Calculated properties

α-cristobalite SiO2(101) slab terminated with NH2 at 4.9 groups/nm², reaction BuSH → SBu* + H* (by S-H scission, opening one of the surface's Si-O bonds; BuSH = butanethiol), 1.63 nm² cell, gas at 10 Pa by transition-state theory on optB88-vdW//r2SCAN+rVV10 (remark: r2SCAN+rVV10 missed its lab check on sticking probabilities; the product can fall back, so it assumes a further step that takes 1 s; the slab has a lower form; the surface is metastable, as it has a lower form; with estimated vibrations) -> lg(r_net / s⁻¹) per site, competing pathways excluded, T = 150 °C -29.2, lg(r_net / s⁻¹) per site, competing pathways excluded, T = 250 °C -26.6, lg(r_net / s⁻¹) per site, competing pathways excluded, T = 350 °C -24.8, lg(r_net / s⁻¹) per site, competing pathways excluded, T = 450 °C -23.5